DFT results

Task: estimate the r²SCAN+rVV10 result for SrGdBi (I4/mmm).
Answer: energy of formation -0.91 eV/atom

In the lab, DyCrO4 (scheelite, I41/a) shows an ordered moment of 9.67 μB (for Dy, 1.2 K, neutron powder diffraction).
Q: What does r²SCAN+U give for dysprosium chromate(V) (DyCrO4) (I41/amd) (remark: 4f moments left out)?
A: The largest atomic moment is 0.80 μB, the magnetisation is 0.15 T and the lead of parallel spins over the best other order is 5 meV per magnetic atom.